DFT results

1. HfZrSi₂O₈ (space group I4̄), neutral Si-site vacancy (site 1 of 2), 24-atom host supercell, chemical potentials taken from the elemental phases: PBE formation energy 13.3 eV
2. HgZn₃S₄ (space group P4̄m2), neutral antisite Hg on the Zn sublattice (site 1 of 2), +1.2% biaxial epitaxial strain on (001) (ordered-phase indexing), 32-atom simulation cell, elemental phases as reference: r2SCAN+SOC (remark: doubtful: it includes the strain energy of another functional's geometry) formation energy 1.7 eV
3. chalcopyrite CuInSe2 (space group I-42d), neutral In interstitial, 32-atom cell, from the pure elements: r2SCAN (remark: doubtful: it includes the strain energy of another functional's geometry) formation energy 2.9 eV
4. sodium sulfate (Na₂SO₄) (space group Cmcm), neutral Na-site vacancy (6-fold site), 28-atom host supercell, chemical potentials taken from the elemental phases: MACE-MPA-0 (machine-learned potential) formation energy 4.1 eV
5. Mg₂ZnS₃ (space group Immm), neutral Mg-site vacancy, 30-atom host supercell, chemical potentials taken from the elemental phases: PBE formation energy 4.8 eV
6. In₄GaP₅ (space group Cm), neutral antisite Ga on the In sublattice (site 3 of 4), 30-atom host supercell, chemical potentials taken from the elemental phases: MACE-MPA-0 (machine-learned potential) formation energy -0.3 eV
7. PdNb2O3S3 (space group Cm), neutral O interstitial, 27-atom cell, from the pure elements: r2SCAN+D3(BJ) formation energy -0.8 eV
8. In3GaP4 (space group R3m), neutral In vacancy (site 2 of 3), 32-atom cell, from the pure elements: MACE-MPA-0 (machine-learned potential) formation energy 2.8 eV
9. TaNbMoSi₆ (space group P2), neutral Nb-site vacancy, 36-atom host supercell, chemical potentials taken from the elemental phases: PET-OMAD-S (machine-learned potential) formation energy 3.6 eV
10. ZnCd₂Hg₃S₃Te₃ (space group Cm), neutral antisite Te on the Hg sublattice (site 1 of 2), 36-atom host supercell, chemical potentials taken from the elemental phases: PET-OMat-S (machine-learned potential) formation energy 1.4 eV
11. Mo3Al8 (space group C2/m), neutral Al vacancy (site 1 of 4), 33-atom cell, Al-rich: PBEsol formation energy 2.5 eV
12. GeSi9 (space group Cm), neutral Ge-on-Si antisite (site 7 of 9), 30-atom cell, Si-rich: LDA (remark: doubtful: it includes the strain energy of another functional's geometry) formation energy -0.1 eV